Simulation summary

Q: What does r²SCAN on r²SCAN+rVV10 geometries give for the adsorbed product of the step Hf(NMe2)4 → Hf(NMe2)3* + NMe2* on pristine Pt(111) (θ = 0.94 nm⁻²) (remark: the program warned about the relaxation's electronic state; the product may have lower forms)?
A: The adsorbate-modified work function is 3.80 eV.

Task: estimate the r²SCAN on r²SCAN+rVV10 geometries result for intact adsorbed Zr(NMe2)4 on bare NiSi (010) substrate (Pnma axes, b < a, c) (θ = 0.44 nm⁻²) (remark: the thin slab distorts; the surface is metastable, as it has a lower form; partly dissociated, with a bond stretched by over 18%).
Answer: adsorbate-modified work function 3.79 eV

Q: What does r²SCAN on r²SCAN+rVV10 geometries give for intact adsorbed Co(CO)3(NO) on bare Ru(0001) (coverage 0.99 per nm²) (remark: partly dissociated, with a bond stretched by over 18%)?
A: The adsorbate-modified work function is 5.50 eV.